Crystal & Space group & Case & Method & Remark & Result & experimental value \\
\hline
ordered PdSe$_{1.75}$S$_{0.25}$ & R3 & - & PET-OMat-S (machine-learned potential) & - & volume 20.3 Å³ per atom & - \\
AlGaO$_3$ & R$\bar{3}$ & $\mathrm{Pb_{Ga}}$, site fraction 1/8 & AM05 & - & net spin moment of the cell 0.926 μB; largest spin moment on one atom 0.239 μB & - \\
LiRh & P$\bar{6}$m2 & $\mathrm{V_{Rh}}^{×}$, Li-rich environment, 36 atoms per supercell & PBE & doubtful: it includes the strain energy of another functional's geometry & formation energy 1.31 eV & - \\
alpha-V2O5 & Pmmn & (010) surface, 5.8 Å film & LDA & - & electron affinity 5.54 eV & V2O5 (Pmmn): electron affinity = 6.46 eV \\
Fe3Ni2 & C2/m & neutral Ni vacancy, 30-atom cell, Ni-rich & PET-OMat-S (machine-learned potential) & - & formation energy 1.81 eV & - \\
K$_3$P(0001) surface & P6$_3$/mmc & 15.2 Å slab & r²SCAN & doubtful: it includes the strain energy of another functional's geometry & surface energy 0.25 J/m² & - \\
MoN$_2$Ta & P$\bar{3}$m1 & $\mathrm{V_{Ta}}^{×}$, 36-atom cell, chemical potentials of the pure elements & PBEsol & - & formation energy 1.76 eV & - \\
In$_2$O$_3$(100) surface & Pbcn & 4.0 Å slab & PBEsol & - & mean distance to the nearest neighbour 2.104 Å; distance between the film's outermost nuclei 2.513 Å; shortest distance between two atoms 2.098 Å & - \\
Al$_2$N$_3$Y(110) surface & Cmc2$_1$ & 5.0 Å slab & HSE06 & - & computed band gap 2.52 eV & - \\
AlAs$_3$GaIn(010) surface & Imm2 & 4.2 Å slab & HSE06@PBE & - & electron affinity 3.59 eV & - \\
Pt$_2$S$_3$Se$_3$Sn & P3m1 & $\mathrm{V_{Pt}}^{×}$ (next to 6 S), 36-atom cell, chemical potentials of the pure elements & LDA & doubtful: it includes the strain energy of another functional's geometry & formation energy 4.32 eV & - \\
Al$_2$MnNi(110) surface & P4/mmm & 7.9 Å slab & PBEsol & doubtful: it includes the strain energy of another functional's geometry & surface energy 2.02 J/m² & - \\
Hf$_3$N$_8$Nb$_4$Zr & P$\bar{6}$m2 & - & PBEsol & - & density of states within about 0.4 eV of the Fermi level 0.355 states/eV per atom; energy of mixing from ZrNbN2 and HfNbN2 in the P3m1 structure 0.260 meV/atom & - \\
Ga$_2$NbV$_5$ & P$\bar{4}$m2 & - & SevenNet-0 (machine-learned potential) & - & shear modulus (Hill average) 55.60 GPa; Young's modulus (Hill average) 150.9 GPa; highest zone-centre vibration of the computed cell 250.8 cm⁻¹; energy of mixing from V3Ga and Nb3Ga in the Pm-3n structure 15.43 meV/atom & - \\
AlLi$_4$O$_6$Ta(010) surface & Amm2 & 15.5 Å slab & PBE0@PBE & - & computed band gap 5.88 eV & - \\
InAlN2 & P3m1 & neutral N vacancy (next to 1 Al and 3 In), 36-atom cell & WC & - & computed widest gap near the Fermi level 1.668 eV; computed gap between filled and empty levels 0.000 eV & Al0.5In0.5N (alloy, wurtzite, P63mc): optical gap = 2.56 eV (film, sputtered on sapphire, degenerate n-type 10^20-10^21 cm-3, Burstein-Moss shifted) \\